Calculated properties

compound & space group & case & method & remark & E$_{f}$ [eV] \\
\hline
RbTlS & C2/m & neutral Tl vacancy, 36-atom cell, from the pure elements & vdW-DF-cx & doubtful: it includes the strain energy of another functional's geometry & 1.44 \\
intermetallic MnFe$_{4}$Co$_{3}$ & R$\bar{3}$m & neutral iron on the manganese site (Fe$_{\mathrm{Mn}}$), 32-atom cell, from the pure elements & r²SCAN & - & -0.31 \\
CaZnGe & P63/mmc & neutral Ge vacancy, 24-atom cell, from the pure elements & vdW-DF3-opt2 & doubtful: it includes the strain energy of another functional's geometry & 2.19 \\
As$_{2}$Ga$_{2}$In$_{5}$P$_{5}$ & Imm2 & neutral vacant gallium site (Va$_{\mathrm{Ga}}$) (next to 4 P), 28-atom cell, from the pure elements & PBEsol & - & 4.20 \\
intermetallic TiAgAl$_{2}$ & P4mm & neutral vacant aluminum site (Va$_{\mathrm{Al}}$) (next to 4 Ag and 8 Al), 32-atom cell, from the pure elements & r2SCAN+D3(BJ)-ATM & - & 0.36 \\
intermetallic ScZr$_{4}$In$_{5}$ & P4/mmm & neutral interstitial carbon atom (C$_{\mathrm{i}}$), 40-atom cell, from the pure elements & PBEsol & doubtful & 0.17 \\
intermetallic MgLa$_{14}$Bi & P4/mmm & neutral vacant lanthanum site (Va$_{\mathrm{La}}$) (site 1 of 5), 32-atom cell, from the pure elements & r²SCAN & doubtful & 1.41 \\
intermetallic CoAu$_{2}$Cu$_{3}$Sn$_{6}$ & P3m1 & neutral vacant copper site (Va$_{\mathrm{Cu}}$) (next to 1 Au, 1 Cu and 6 Sn), 36-atom cell, from the pure elements & HSE06 & doubtful: it includes the strain energy of another functional's geometry & 0.44 \\
ordered Ta$_{0.75}$Nb$_{0.25}$Co$_{2}$ & P$\bar{4}$m2 & neutral vacant tantalum site (Va$_{\mathrm{Ta}}$) (next to 12 Co, 2 Nb and 2 Ta), 24-atom cell, from the pure elements & r²SCAN & - & 2.56 \\
In3Ga3Al2N8 & Pm & neutral N vacancy (site 8 of 8), 32-atom cell, from the pure elements & r²SCAN & - & 3.29 \\
intermetallic YNi$_{2}$Ga & P6$_{3}$/mmc & neutral vacant nickel site (Va$_{\mathrm{Ni}}$), 32-atom cell, from the pure elements & r²SCAN & - & 0.83 \\
Mo$_{2}$GaB (molybdenum gallium boride) & P6$_{3}$/mmc & neutral vacant molybdenum site (Va$_{\mathrm{Mo}}$), 32-atom cell, from the pure elements & r²SCAN & - & 2.47 \\